Simulation summary

compound; symmetry; case; theory; remark; result
LiRuF6; R-3, rhombohedral; -; hybrid DFT (HSE06); -; "ε_inf 2.47; optical refractive index 1.57; double refraction 0.003; sub-gap reflectivity R 0.050; αel 7.74 Å³ per formula unit"
Al2S3; Cc, monoclinic; -; DFT (r2SCAN); -; "Al-projected ⟨ωph⟩ 328 cm-1; S-projected ⟨ωph⟩ 259 cm-1"
Ca3(SeO4)(TeO3)2; P21, monoclinic; -; DFT (r2SCAN); -; ωLO,max 903 cm-1
NiCrO4·H2O; C2/c; at 300 K; r2SCAN+U; -; "κph ∥ a 4.0 W/m-K; LTC along the b-axis 3.8 W/m-K; c-axis lattice thermal conductivity 2.8 W/m-K"
MgPt5As; P4/mmm, tetragonal; -; DFT (r2SCAN); -; "r.m.s. amplitude of thermal vibration of Mg along the c-axis at T = 298 K 0.084 Å; square root of the mean-square displacement (MSD) of Mg along an axis normal to c at 298 K 0.083 Å; r.m.s. amplitude of thermal vibration of Pt along the c-axis at T = 298 K 0.073 Å; square root of the mean-square displacement (MSD) of Pt along an axis normal to c at 298 K 0.069 Å; r.m.s. amplitude of thermal vibration of As along the c-axis at T = 298 K 0.066 Å; square root of the mean-square displacement (MSD) of As along an axis normal to c at 298 K 0.073 Å"
NiMn2O6; P-31m, trigonal; -; r2SCAN+U; -; "one-dimensional r.m.s. amplitude of vibration of nickel atoms at 298 K 0.063 Å; one-dimensional r.m.s. amplitude of vibration of manganese atoms at 298 K 0.061 Å; one-dimensional r.m.s. amplitude of vibration of oxygen atoms at 298 K 0.075 Å"
Ti3Zn3N; Fd-3m, cubic; -; DFT (r2SCAN); -; "vibrational free energy at 50 K 45 meV/atom; vibrational free energy at 100 K 43 meV/atom; vibrational free energy at 200 K 31 meV/atom; vibrational free energy at 298 K 9 meV/atom; vibrational free energy at 600 K -99 meV/atom; vibrational free energy at 1000 K -300 meV/atom"
GdNiAl4; Cmcm, orthorhombic; -; DFT (PBEsol); -; "spin-resolved plasma frequency ωp (each spin) 2.7 eV; DOS at EF per spin channel 0.20 per eV per atom; electron-phonon coupling strength for carriers of either spin 0.28; transport EPC parameter in each spin channel 0.28"
Li2B6O9F2; Cc; -; DFT (r2SCAN); signs depend on the cell's orientation; "piezoelectric polarisation per unit strain, e31 -0.08 C m⁻²; piezoelectric polarisation per unit strain, e32 -0.17 C m⁻²; piezoelectric polarisation per unit strain, e33 0.03 C m⁻²; piezoelectric polarisation per unit strain, e35 0.03 C m⁻²"
half-Heusler ScPtSb; F-43m; -; DFT (r2SCAN); signs depend on the cell's orientation; r41 5.82 pm/V
K2TiF5; Pnma, orthorhombic; -; r2SCAN+U and HSE06; -; ωLO,max 640 cm-1
RbKS; Pnma, orthorhombic; -; r2SCAN+rVV10; -; "one-dimensional r.m.s. amplitude of vibration of rubidium atoms at 0 K 0.058 Å; one-dimensional r.m.s. amplitude of vibration of potassium atoms at 0 K 0.064 Å; one-dimensional r.m.s. amplitude of vibration of sulfur atoms at 0 K 0.064 Å"